Computed values

- CsKAs3 (Fmmm): DFT (r2SCAN) CBM effective mass 0.52 m0
- Cd2GeSiN4 (I-42m), +1.5% biaxial strain in the (001) plane: MS-B86bl CBM effective mass 0.13 m0
- RbAu2PSe4 (I222), +1.5% biaxial strain in the (001) plane: hybrid DFT (HSE06) CBM effective mass 0.36 m0
- Sr2AgCuS2F2 (No. 115): DFT-PBEsol CBM effective mass 0.32 m0
- LiAcFeH6 (P3m1): hybrid DFT (HSE06) CBM effective mass 0.99 m0
- TlGaF6 (R-3), +1.5% biaxial strain in the (0001) plane: GLLB-SC CBM effective mass 0.66 m0
- Ca3Nb2O8 (No. 166): DFT (LDA) CBM effective mass 0.47 m0
- CaGe2S3 (No. 164): DFT-PBEsol CBM effective mass 0.24 m0
- C30H18 (P21/c), at 2 GPa: SCC-DFTB+LJ (tight binding) (remark: doubtful) CBM effective mass 6.45 m0
- ilmenite-type ZnTiO3 (R-3), -1% uniaxial strain along [0001]: revTPSS CBM effective mass 3.13 m0
- Al6Te2Se3S (No. 156), biaxially strained by -1% in the (0001) plane: TM CBM effective mass 0.49 m0
- LaYO3 (No. 74), biaxially strained by +2% in the (100) plane: hybrid DFT (HSE06) CBM effective mass 0.62 m0
- GeClBr (C2/m), at 4 GPa: rev-vdW-DF2 CBM effective mass 0.39 m0
- SO2 (Aea2), +2% uniaxial strain along [010]: GLLB-SC CBM effective mass 3.37 m0
- ZrSn4S7Se3 (No. 156): SOGGA CBM effective mass 0.49 m0
- AlGaNb2O8 (No. 8): DFT-PBEsol (remark: doubtful) CBM effective mass 1.41 m0
- C7H9N (No. 43): r2SCAN+D4 (remark: doubtful) CBM effective mass 2.75 m0
- ScAl2N3 (No. 38): DFT-PBEsol CBM effective mass 0.62 m0
- KAgO2 (No. 12): DFT-PBEsol CBM effective mass 0.82 m0
- MgZnMo2O8 (P2), +2.25% shear strain between [010] and [001]: DFT (r2SCAN) CBM effective mass 1.45 m0
- HfSn2SiO8 (No. 47): r2SCAN-L CBM effective mass 0.31 m0
- Ga2TeSe (P-6m2): r2SCAN+D3(BJ) CBM effective mass 0.13 m0
- Tl2YBiS4 (No. 10): mBJ CBM effective mass 0.29 m0
- Gd2S3-type Y2O3, (001) plane strained biaxially by +1.6%, remaining dimensions unchanged: DFT (r2SCAN) CBM effective mass 0.74 m0